At the rev-vdW-DF2 on r2SCAN+rVV10 geometries level, the reaction Si-N + H2S → Si-SH + H-N of one molecule with one Si-N bond in hydrogenated amorphous silicon carbonitride (SiCN:H) with 39% H (modelled as Si36N22C28H54) (at one 1.73 Å bond picked as typical, with the attacked Si bonded to 2 N and 2 C, and the leaving N to 1 H and 2 Si at angles of 121° and 123° to the bond) (remark: not checked against measurements; the glass is a bond-switching model) shows an E(pre-reaction complex) − E(empty glass) − E(free molecule) of -0.27 eV.